At the RPBE//r²SCAN+rVV10 level, the etch step (*N)SiF3 + HF(g) + HF(g) → *NH + HF(g) + SiF4(g) (HF breaking the last Si-N back bond, with a second HF as the proton's relay; once the site has reacted with 2 HF; the site also has a dative bond to *NH2) on a-Si₃N₄ surface model with 4.3 NH₂ sites and 4.3 NH sites per nm² (Si site, nearest neighbors before the step: F 1.61 Å, F 1.61 Å, F 1.63 Å, N 1.73 Å, N 2.15 Å, bond broken: 1.73 Å, cell area: 1.16 nm²) (remark: not checked against measurements; its edge-sharing tetrahedra may be unusually reactive; one patch of a glass that a learned potential made; one site of one small amorphous model; the surface is metastable, as it has a lower form) shows an energy of the separated products relative to the separated reactants of -1.09 eV.
According to r²SCAN+rVV10//rev-vdW-DF2, scission of surface-bound CH₃CH₂CCHCCHCH into surface-bound CHCHCCHC and C₂H₅ on the Co/Si termination of CoSi₂(110) (remark: not checked against measurements) has a reaction energy with each species adsorbed separately of 0.61 eV.
At the ωB97M-V//r²SCAN+rVV10 level, the reaction O-H* + O-Co(iPr-amd)* → (O)2Co* + HiPr-amd (later ligand exchange; following O-H* + Co(iPr-amd)2 → O-Co(iPr-amd)* + HiPr-amd; the grafted Co is bonded to one O of the surface; iPr-amd = N,N'-diisopropylacetamidinato) on amorphous SiO2 with 4.1 OH per nm² (1.45 nm² cell) (remark: not checked against measurements; its electronic state is in doubt; may be largely strain; one patch of a glass that a learned potential made; the initial surface has a lower form; the reference surface isn't in its lowest form) shows an overall reaction energy, products separated of 1.21 eV and an energy of reaction to the adsorbed products (desorption not included) of -1.16 eV.
At the optB88-vdW//rev-vdW-DF2 level, HCOOH* → COOH* + H* on Ir(111) precovered with 2.9 CH₂CHCH₂/nm² (surface cell area 1.03 nm²) (remark: not checked against measurements) shows a reaction energy with each species adsorbed separately of -0.65 eV.
At the optB88-vdW//rev-vdW-DF2 level, the reaction Hf(MeCp)2* → Hf(MeCp)* + (MeCp)* on Hf/N-terminated HfN(100) (remark: this method puts whole depositions too far uphill) shows a reaction energy with each species adsorbed separately of 0.13 eV.
At the rev-vdW-DF2 level, CH₂CHCH₂* → CH₂CHCH* + H* on Al-precovered Al/Ir-terminated IrAl(110) (3.9 Al/nm²) (surface cell area 1.02 nm²) (remark: not checked against measurements) shows a reaction energy with each species adsorbed separately of -0.22 eV.
At the optB88-vdW//rev-vdW-DF2 level, the reaction Si3H8* → SiH3SiHSiH3* + H* on Si-terminated TaSi2(10-12) precovered with 3.9 N(CH3)2 per nm² (1.53 nm² cell) (remark: not checked against measurements; an adsorbed state may be short-lived; it may split as it lands; the surface itself rearranges; the layer rearranges into a higher form than its reference, and a lower one may exist) shows a reaction energy with each species adsorbed separately of -0.25 eV.
According to RPBE//rev-vdW-DF2, H loss from cyclo[C(CC)CHCHCHCH]* to the surface, giving cyclo[C(CC)CCHCHCH]* + H*, on Al/Ru-terminated RuAl(110) (remark: not checked against measurements) has a reaction energy with each species adsorbed separately of -0.01 eV.